crystal & space group & case & method & remark & result \\
\hline
polar orthorhombic HfO$_2$ & No. 29 & substitutional Ti on the Hf site neighboring substitutional Si on the Hf site ($\mathrm{Ti_{Hf}}$–$\mathrm{Si_{Hf}}$), charge -3, spin 3/2, about C1 symmetry, nucleus: O with 1 Si at 1.68 Å and 2 Hf at 2.17 to 2.22 Å, 3.65 Å from the atom with the most spin & DD-PBE0 on HSE06 geometries & a state with opposed spins is lower; the ground state is unsure; the electron may be partly the host's own; the sign means little, as η is near 1 & oxygen-17 quadrupole coupling constant (QCC) 3.11 MHz \\
α-Al2O3 & R-3c & Mg on Al's site next to N on O's site, charge +3, spin 1/2, about C1 symmetry, nucleus: O with 1 N at 1.35 Å and 3 Al at 1.97 to 2.15 Å, 1.35 Å from the atom with the most spin & r2SCAN on HSE06 geometries & - & oxygen-17 quadrupole coupling constant (QCC) -12.2 MHz; N↑ − N↓ in the atom's Voronoi cell 0.099 electrons \\
B4 OZn & - & substitutional Li on the Zn site neighboring substitutional Ag on the Zn site ($\mathrm{Li_{Zn}}$–$\mathrm{Ag_{Zn}}$), charge 0, spin 1, about Cs symmetry, nucleus: O with 2 Zn at 1.98 Å, 1 Li at 2.05 Å and 1 Ag at 2.10 Å, 2.1 Å from the atom with the most spin & r2SCAN on HSE06 geometries & - & oxygen-17 quadrupole coupling constant (QCC) -7.00 MHz; N↑ − N↓ in the atom's Voronoi cell 0.415 electrons \\
rock-salt MgO & - & substitutional Ti on the Mg site neighboring substitutional B on the Mg site ($\mathrm{Ti_{Mg}}$–$\mathrm{B_{Mg}}$), charge +2, spin 1/2, about C1 symmetry, nucleus: O with 1 Ti at 2.09 Å and 5 Mg at 2.11 to 2.12 Å, 2.09 Å from the atom with the most spin & r2SCAN on HSE06 geometries & - & oxygen-17 quadrupole coupling constant (QCC) 0.85 MHz; N↑ − N↓ in the atom's Voronoi cell 0.030 electrons \\
monoclinic O$_2$Zr & - & substitutional Si on the Zr site neighboring substitutional Si on the Zr site ($\mathrm{Si_{Zr}}$–$\mathrm{Si_{Zr}}$), charge +1, spin 1/2, about C1 symmetry, nucleus: O with 1 Si at 1.65 Å and 2 Zr at 2.18 to 2.72 Å, 2.13 Å from the atom with the most spin & r2SCAN on HSE06 geometries & - & oxygen-17 quadrupole coupling constant (QCC) 5.07 MHz; N↑ − N↓ in the atom's Voronoi cell 0.348 electrons \\
HfZrO4 & Pc & Al on Hf's site next to F on O's site, polar orthorhombic phase, Hf and Zr in alternate (001) planes, charge +1, spin 1/2, on the O site with 2 Hf and 1 Zr at a mean 2.11 Å, about C1 symmetry, nucleus: O with 1 Al at 1.88 Å and 2 Zr at 2.05 to 2.22 Å, 2.65 Å from the atom with the most spin & DD-PBE0 on HSE06 geometries & a lower, rearranged state exists; the sign means little, as η is near 1 & oxygen-17 quadrupole coupling constant (QCC) 2.05 MHz \\
HfO$_4$Si & No. 141 & H interstitial neighboring a Si-on-Hf antisite ($\mathrm{H_{i}}$–$\mathrm{Si_{Hf}}$), charge +2, spin 1/2, about C1 symmetry, nucleus: O with 1 Si at 1.67 Å and 1 Hf at 2.15 Å, with the most spin & r2SCAN on HSE06 geometries & - & oxygen-17 quadrupole coupling constant (QCC) -10.2 MHz; N↑ − N↓ in the atom's Voronoi cell 0.635 electrons \\